First-principles data

We ran r²SCAN on MgGeN2 (magnesium germanium nitride) (space group I-42d) (remark: signs depend on the cell's orientation) and found that its piezoelectric charge coefficient d14 is 3.3 pC/N and its piezoelectric charge coefficient d36 is 8.1 pC/N. When KNdGeS4 (space group P21) is calculated with r2SCAN+rVV10 and r2SCAN (remark: signs depend on the cell's orientation), the piezoelectric charge coefficient d14 is -0.8 pC/N, the piezoelectric charge coefficient d16 is -3.4 pC/N, the piezoelectric charge coefficient d21 is 1.4 pC/N, the piezoelectric charge coefficient d22 is 8.5 pC/N, the piezoelectric charge coefficient d23 is -5.1 pC/N and the piezoelectric charge coefficient d25 is 0.0 pC/N. We ran r2SCAN and PBEsol+U on YZr4O9 (space group P1) (remark: signs depend on the cell's orientation) and found that its piezoelectric charge coefficient d11 is 0.9 pC/N, its piezoelectric charge coefficient d12 is 8.3 pC/N, its piezoelectric charge coefficient d13 is -5.5 pC/N, its piezoelectric charge coefficient d14 is -5.6 pC/N, its piezoelectric charge coefficient d15 is -7.6 pC/N and its piezoelectric charge coefficient d16 is 5.7 pC/N. We ran r²SCAN on half-Heusler TaPtGa (remark: signs depend on the cell's orientation) and found that its piezoelectric charge coefficient d14 is 2.5 pC/N. When GeAs4Se8 (space group F-43m) is calculated with r2SCAN+rVV10 and r2SCAN (remark: signs depend on the cell's orientation), the piezoelectric charge coefficient d14 is -23.2 pC/N. We ran r²SCAN on Ti3Pt4Sb4 (space group I-42m) (remark: signs depend on the cell's orientation) and found that its piezoelectric charge coefficient d14 is -5.1 pC/N and its piezoelectric charge coefficient d36 is -4.4 pC/N. When V3MoO6 (space group R3) is calculated with PBEsol+U (remark: signs depend on the cell's orientation), the piezoelectric charge coefficient d11 is 0.3 pC/N, the piezoelectric charge coefficient d14 is -19.4 pC/N, the piezoelectric charge coefficient d15 is -2.1 pC/N, the piezoelectric charge coefficient d22 is 0.0 pC/N, the piezoelectric charge coefficient d31 is -0.5 pC/N and the piezoelectric charge coefficient d33 is -1.0 pC/N. We ran r2SCAN+U and HSE06 on CaCrTi(PO4)3 (space group R3c) (remark: signs depend on the cell's orientation) and found that its piezoelectric charge coefficient d15 is -1.4 pC/N, its piezoelectric charge coefficient d22 is 0.2 pC/N, its piezoelectric charge coefficient d31 is -0.6 pC/N and its piezoelectric charge coefficient d33 is 0.2 pC/N. We ran r²SCAN on sodalite-type Sr4Al6O12Te (remark: signs depend on the cell's orientation) and found that its piezoelectric charge coefficient d14 is 4.9 pC/N. We ran r²SCAN on RbSc(SeO3)2 (space group P63mc) (remark: signs depend on the cell's orientation) and found that its piezoelectric charge coefficient d15 is 25.2 pC/N, its piezoelectric charge coefficient d31 is -1.3 pC/N and its piezoelectric charge coefficient d33 is 17.0 pC/N. When SrSnSi3O9 (space group P-6c2) is calculated with r²SCAN (remark: signs depend on the cell's orientation), the piezoelectric charge coefficient d22 is 1.0 pC/N. When ZnTe (zinc telluride) (space group P63mc) is calculated with r2SCAN+rVV10 and r2SCAN (remark: signs depend on the cell's orientation), the piezoelectric charge coefficient d15 is 0.9 pC/N, the piezoelectric charge coefficient d31 is 0.4 pC/N and the piezoelectric charge coefficient d33 is -0.9 pC/N. When CaAl12O19 (calcium hexaaluminate) (space group P63mc) is calculated with r²SCAN (remark: signs depend on the cell's orientation), the piezoelectric charge coefficient d15 is -2.8 pC/N, the piezoelectric charge coefficient d31 is -0.7 pC/N and the piezoelectric charge coefficient d33 is 3.5 pC/N. We ran r²SCAN on orthorhombic lanthanum dititanate (space group Cmc21) (remark: signs depend on the cell's orientation) and found that its piezoelectric charge coefficient d15 is -12.6 pC/N, its piezoelectric charge coefficient d24 is 13.1 pC/N, its piezoelectric charge coefficient d31 is 20.5 pC/N, its piezoelectric charge coefficient d32 is -1.4 pC/N and its piezoelectric charge coefficient d33 is -43.5 pC/N. When In2Te3 (indium(III) telluride) (space group Cc) is calculated with r2SCAN+rVV10 and r2SCAN (remark: signs depend on the cell's orientation), the piezoelectric charge coefficient d31 is 4.9 pC/N, the piezoelectric charge coefficient d32 is 1.2 pC/N, the piezoelectric charge coefficient d33 is -1.3 pC/N and the piezoelectric charge coefficient d35 is -7.2 pC/N. When Sr3CaNi2W2O12 (space group P1) is calculated with r2SCAN+U and HSE06 (remark: signs depend on the cell's orientation), the piezoelectric charge coefficient d31 is 0.6 pC/N, the piezoelectric charge coefficient d32 is -1.0 pC/N, the piezoelectric charge coefficient d33 is 0.3 pC/N, the piezoelectric charge coefficient d34 is -1.3 pC/N, the piezoelectric charge coefficient d35 is -0.7 pC/N and the piezoelectric charge coefficient d36 is 0.1 pC/N.